compound & space group & case & method & remark & result \\
\hline
trigonal Co1 Ga6 Ni2 & P-3m1, no. 164 & neutral Ni vacancy defect (Vac$_{\mathrm{Ni}}$), 36-atom cell, from the pure elements & r2SCAN & - & energy of formation 1.02 eV \\
rhombohedral Cu2 Pd1 Sn4 & R-3m, no. 166 & - & r2SCAN & - & average DOS within approximately ±0.2 eV of the Fermi level 0.350 states/eV per atom \\
orthorhombic Co3 In2 Ni3 & Fmmm, no. 69 & - & PBEsol & doubtful: the cell and its end members may not have kept one structure & Ni$_{3}$In–Co$_{3}$In mixing energy (Pm-3m endmembers as reference) 13.27 meV/atom \\
tetragonal ordered GaP$_{0.2}$Sb$_{0.8}$ & I-4, no. 82 & - & GLLB-SC & - & calculated largest energy gap near the Fermi level 0.671 eV; calculated E$_{LUMO}$ − E$_{HOMO}$ 0.671 eV \\
monoclinic Au1 Ba1 S3 Sc1 & P2$_{1}$/m, no. 11 & - & r2SCAN & - & calculated largest energy gap near the Fermi level 0.245 eV; calculated E$_{LUMO}$ − E$_{HOMO}$ 0.245 eV \\
monoclinic Ge7 S1 Se2 Te4 & Cm, no. 8 & neutral Se antisite on the Te site (Se$_{\mathrm{Te}}$) (site 3 of 4), 42-atom cell & HSE06 & - & calculated largest energy gap near the Fermi level 0.646 eV; calculated E$_{LUMO}$ − E$_{HOMO}$ 0.646 eV \\
tetragonal Hf5 Te4 & I4/m, no. 87 & (110) surface, 15.0 Å film & HSE03 & - & calculated VBM–CBM gap 0.00 eV \\
MoSi2-type Ti$_{2}$Pd & - & Na atom occupying a Ti lattice site (Na$_{\mathrm{Ti}}$), 1 in 18 & r2SCAN & - & average DOS within approximately ±0.4 eV of the Fermi level 0.799 states/eV per atom \\
cubic Ga1 Ni2 V1 & Fm-3m, no. 225 & Mo atom occupying a vanadium lattice site (Mo$_{\mathrm{V}}$), 1 in 8 & HSE06 & - & average DOS within approximately ±0.4 eV of the Fermi level 0.444 states/eV per atom \\
Ba2Pd6SnP & R-3m & neutral Ba vacancy, 30-atom cell & PBEsol & doubtful: the average over energy may be far from the value at the Fermi level itself, and can even change the other way & average DOS within approximately ±0.4 eV of the Fermi level 0.401 states/eV per atom \\
tetragonal Al4 Au3 Ca2 In1 & P-4m2, no. 115 & - & rev-vdW-DF2 & - & average DOS within approximately ±0.4 eV of the Fermi level 0.421 states/eV per atom \\
KTlTe5 & Cm & Si substituting for Tl, 1 in 4 & PBEsol & - & average DOS within approximately ±0.4 eV of the Fermi level 0.250 states/eV per atom \\
tetragonal Co1 Nd1 Si3 & I4mm, no. 107 & (100) surface, 6.1 Å film & PBEsol & - & magnetic moment 0.65 μ_B/atom \\
CsAlCl4 & Pnma & (100) surface, 17.5 Å film & r2SCAN+rVV10 & - & calculated VBM–CBM gap 6.05 eV \\
tetragonal In3 Pt1 Y4 & P4/mmm, no. 123 & (110) surface, 7.5 Å film & PBEsol & - & average DOS within approximately ±0.2 eV of the Fermi level 0.914 states/eV per atom \\
KSe & P-62m & neutral Se vacancy (site 1 of 2), 36-atom cell, K-rich & PET-OMat-S+D3(BJ) (machine-learned potential) & - & energy of formation -1.10 eV \\
hexagonal Ca1 Ge3 Rh6 Sb1 & P-6m2, no. 187 & Sn atom occupying a Ge lattice site (Sn$_{\mathrm{Ge}}$), 1 in 9 & AM05 & - & average DOS within approximately ±0.4 eV of the Fermi level 0.420 states/eV per atom \\
orthorhombic Cu1 S4 Ti1 Zr1 & Imma, no. 74 & neutral Ti vacancy defect (Vac$_{\mathrm{Ti}}$), 28-atom cell, from the pure elements & HSE06 & doubtful: it includes the strain energy of another functional's geometry & energy of formation 3.55 eV \\
trigonal Hf1 Mo2 N6 Nb3 & P3m1, no. 156 & O atom occupying a N lattice site (O$_{\mathrm{N}}$) (site 5 of 6), 4.17% O & r2SCAN & - & lattice parameter a 2.973 angstrom; c lattice constant 16.68 angstrom; mean distance between the dopant and its 6 nearest neighbours 2.293 angstrom; ΔV$_{atom}$/V$_{atom}$ 0.458 % \\
L12 MnPd$_{3}$ & - & - & r2SCAN & - & lattice parameter a 3.903 angstrom \\
GaBNP & P3m1 & (11-20) surface, 6.4 Å film & MS0 & doubtful: it includes the strain energy of another functional's geometry & surface energy γ 1.06 J/m2 \\
trigonal Se5 Te1 Zn6 & P31m, no. 157 & (10-10) surface, 18.1 Å film & PET-OMAD-S (machine-learned potential) & - & surface energy γ 0.34 J/m2 \\
tetragonal Al1 Au4 & I4/m, no. 87 & - & r2SCAN & - & average DOS within approximately ±0.2 eV of the Fermi level 0.275 states/eV per atom \\
orthorhombic Cr1 Os3 Ru2 V6 & Immm, no. 71 & - & r2SCAN+rVV10 & - & average DOS within approximately ±0.4 eV of the Fermi level 1.043 states/eV per atom; V$_{6}$CrRu$_{5}$–V$_{6}$CrOs$_{5}$ mixing energy (Immm endmembers as reference) -12.04 meV/atom \\